Calculated properties

tetragonal magnesium indium telluride (I-4), light: 520, lifetime: 1, gap: HSE06, bands: semilocal
functional: AMSET (on r²SCAN's bands)
μ_n in the cell: 241.7 cm²/Vs
hole mobility μ_p in the solar cell: 38.0 cm²/Vs

AgGa3As2Se2 (P-4m2)
functional: AMSET (on r²SCAN's bands)
μ_n in the cell: 2313.0 cm²/Vs
hole mobility μ_p in the solar cell: 74.4 cm²/Vs

MgGaAlSnAs4 (I-4)
functional: AMSET (on r²SCAN's bands)
μ_n in the cell: 1724.1 cm²/Vs
hole mobility μ_p in the solar cell: 165.6 cm²/Vs

tetragonal Ba4As2Te (P-4)
functional: AMSET (on r²SCAN's bands)
μ_n in the cell: 19.0 cm²/Vs
hole mobility μ_p in the solar cell: 14.3 cm²/Vs

orthorhombic PbMg2O4 (Imma)
functional: AMSET (on r²SCAN's bands)
μ_n in the cell: 199.2 cm²/Vs
hole mobility μ_p in the solar cell: 4.4 cm²/Vs

Ca2MgZnAs2Cl2 (R3m)
functional: AMSET (on r²SCAN's bands)
μ_n in the cell: 149.3 cm²/Vs
hole mobility μ_p in the solar cell: 34.4 cm²/Vs

triclinic CdZn3Si4As8 (P1)
functional: AMSET (on r²SCAN's bands)
μ_n in the cell: 769.4 cm²/Vs
hole mobility μ_p in the solar cell: 399.5 cm²/Vs

monoclinic Bi3SbTe6 (P21/m)
functional: AMSET (on r²SCAN's bands)
μ_n in the cell: 43.3 cm²/Vs
hole mobility μ_p in the solar cell: 26.2 cm²/Vs

monoclinic MgCdGe2As2P2 (C2), light: sun, lifetime: 1, gap: HSE06, bands: semilocal
functional: AMSET (on r²SCAN's bands)
μ_n in the cell: 1838.8 cm²/Vs
hole mobility μ_p in the solar cell: 241.6 cm²/Vs

monoclinic AgZnInSe3 (Cm)
functional: AMSET (on r²SCAN's bands)
μ_n in the cell: 925.8 cm²/Vs
hole mobility μ_p in the solar cell: 37.9 cm²/Vs

monoclinic TaOI2Br (C2/m), light: lamp, lifetime: 1, gap: G0W0, bands: semilocal
functional: AMSET (on r²SCAN's bands)
μ_n in the cell: 1.0 cm²/Vs
hole mobility μ_p in the solar cell: 8.0 cm²/Vs

tetragonal AgZn2InSe4 (I-4), light: sun, lifetime: 1, gap: HSE06, bands: semilocal, shift: -0.25
functional: AMSET (on r²SCAN's bands)
remark: with an input set by hand
μ_n in the cell: 694.2 cm²/Vs
hole mobility μ_p in the solar cell: 41.6 cm²/Vs

monoclinic KNa2AcBi2Se6 (C2/m), light: 520, lifetime: 1, gap: HSE06, bands: semilocal
functional: AMSET (on r²SCAN's bands)
μ_n in the cell: 4.7 cm²/Vs
hole mobility μ_p in the solar cell: 4.2 cm²/Vs

ZnGaAlAs2Se (P3m1), light: 638, lifetime: 1, gap: HSE06, bands: semilocal
functional: AMSET (on r²SCAN's bands)
μ_n in the cell: 1407.1 cm²/Vs
hole mobility μ_p in the solar cell: 122.3 cm²/Vs

MgCd3S4 (I-42m), light: 450, lifetime: 1, gap: HSE06, bands: semilocal
functional: AMSET (on r²SCAN's bands)
μ_n in the cell: 175.5 cm²/Vs
hole mobility μ_p in the solar cell: 11.3 cm²/Vs

Ga5As3P2 (Cmc21)
functional: AMSET (on r²SCAN's bands)
μ_n in the cell: 1258.4 cm²/Vs
hole mobility μ_p in the solar cell: 256.5 cm²/Vs